DFT results

Mg7Tm(001) (Cmcm, no. 63) was studied in DFT-r2SCAN (remark: on (001), next to Mg and Tm), where its energy of H2's fragments side by side in r2SCAN equals -1.17 eV.
Within DFT-r2SCAN, ZnHf3N(130) (Cmcm, no. 63) (remark: on (130), next to Hf and Zn) is found to have an energy of H2's fragments side by side in r2SCAN of -1.86 eV.
Ga5Rh(110) (I4/mcm, no. 140) was studied in DFT-r2SCAN (remark: on the first side of (110), next to Rh), where its energy of H2's fragments side by side in r2SCAN equals -0.01 eV.
MnTaGe(11-21) (P-62m, no. 189) was studied in DFT-r2SCAN (remark: on the MnGe side of (11−21), nearest to Mn), where its energy of H2's fragments side by side in r2SCAN equals -1.64 eV.
Co2FeB(110) (Pnma, no. 62) was studied in DFT-r2SCAN (remark: on (110), next to Co and Fe), where its energy of H2's fragments side by side in r2SCAN equals -0.65 eV.
Within DFT-r2SCAN, Zn5K2As4(100) (Cmcm, no. 63) (remark: on (100), next to As and Zn) is found to have an energy of H2's fragments side by side in r2SCAN of 0.20 eV.
Within DFT-r2SCAN, the (100) surface plane of zirconium ditelluride (ZrTe2) (Fd-3m, no. 227) (remark: on (100), nearest to Te and Zr) is found to have an energy of H2's fragments side by side in r2SCAN of 0.40 eV.
ZnTi3N(010) (Cmcm, no. 63) was studied in DFT-r2SCAN (remark: on (010), next to Ti), where its energy of H2's fragments side by side in r2SCAN equals -1.36 eV.